Calculated properties

With PET-MAD-S 1.6 (machine-learned potential), we obtain for SnSi5Ge6 (space group C2) (-2% biaxial strain in the (010) plane) an energy relative to the unstrained cell of 6.785 meV/atom and a mean in-plane stress, positive in tension of -2.535 GPa.

With PBE+D3(BJ), we obtain for SnPtS4 (space group P2/m) a bulk modulus of 45 GPa.